{"formula": "rhombohedral MgLa₂HfO₆", "sg": "R3̄, rhombohedral", "xc": "MACE-MPA-0 (machine-learned potential)", "atomic volume [Å³ per atom]": 13.3}